CsRbK2Lu4P4O2 (Amm2)
functional: r2SCAN
remark: doubtful
orientationally averaged effective hole mass (harmonic average): 1.367 m₀

GaAl4PAs4 (Cm)
functional: rSCAN
orientationally averaged effective hole mass (harmonic average): 0.257 m₀

Mo4S2TeSe5 (Pm)
functional: rVV10
orientationally averaged effective hole mass (harmonic average): 1.048 m₀
shear modulus (VRH average): 30.84 GPa
E_Hill: 76.60 GPa
highest zone-center phonon frequency of the computed cell: 382.2 cm-1
ΔE_mix vs. Pmn21 Mo2STe3 and Pmn21 Mo2SSe3: 7.146 meV per atom
Voigt-Reuss-Hill Poisson ratio ν_VRH: 0.242

Si2SeS (P1)
functional: r2SCAN+rVV10
orientationally averaged effective hole mass (harmonic average): 0.621 m₀
ΔE_mix vs. Cmc21 SiSe and Cmc21 SiS: 1.210 meV per atom

InAl5As6 (C2)
functional: EV93
orientationally averaged effective hole mass (harmonic average): 0.260 m₀

Zr4I4Br3Cl (P1)
functional: LDA
remark: doubtful: the gap is so narrow that the bands may be inverted
orientationally averaged effective hole mass (harmonic average): 0.825 m₀

Sr2MgBi2 (Cmc2_1)
functional: r2SCAN
orientationally averaged effective hole mass (harmonic average): 0.216 m₀
shear modulus (VRH average): 18.71 GPa
E_Hill: 46.58 GPa
Voigt-Reuss-Hill Poisson ratio ν_VRH: 0.245
longitudinal sound velocity vl (polycrystalline): 3.115 km s⁻¹
transverse sound velocity vt of the polycrystalline aggregate: 1.811 km s⁻¹

LiCuGa2Se4 (I-42m)
functional: HSE06
orientationally averaged effective hole mass (harmonic average): 0.453 m₀

Al2SiS (I-42d)
functional: LDA
orientationally averaged effective hole mass (harmonic average): 0.578 m₀
shear modulus (VRH average): 34.34 GPa
E_Hill: 88.80 GPa
elastic stiffness coefficient c11: 99.07 GPa
elastic stiffness coefficient c12: 60.52 GPa
elastic stiffness coefficient c13: 54.57 GPa

SrLa2ZrO6 (R3)
functional: PBEsol
orientationally averaged effective hole mass (harmonic average): 2.088 m₀
shear modulus (VRH average): 47.27 GPa
E_Hill: 124.1 GPa
elastic stiffness coefficient c11: 223.4 GPa
elastic stiffness coefficient c12: 121.7 GPa
elastic stiffness coefficient c13: 67.43 GPa

ZrSnS4 (P2_1)
functional: r2SCAN+D3(BJ)-ATM
orientationally averaged effective hole mass (harmonic average): 1.090 m₀

Sc2O2ClBr (Pmm2), sheet, 3 layers
functional: rVV10
orientationally averaged effective hole mass (harmonic average): 1.161 m₀

Be2ZnHgS4 (Pm)
functional: r2SCAN
orientationally averaged effective hole mass (harmonic average): 0.899 m₀
shear modulus (VRH average): 39.94 GPa
E_Hill: 102.8 GPa
highest zone-center phonon frequency of the computed cell: 578.1 cm-1
ΔE_mix vs. Pmn21 BeZnS2 and Pmn21 BeHgS2: 9.360 meV per atom
Voigt-Reuss-Hill Poisson ratio ν_VRH: 0.286

InSbS (Pm)
functional: r2SCAN+D3(BJ)
orientationally averaged effective hole mass (harmonic average): 1.098 m₀

ZrTeS4 (P2/m), freestanding sheet, 2-layer slab
functional: r2SCAN+D3(BJ)
remark: doubtful
orientationally averaged effective hole mass (harmonic average): 0.181 m₀

LuCuO2 (R-3m)
functional: r2SCAN
remark: doubtful
orientationally averaged effective hole mass (harmonic average): 2.267 m₀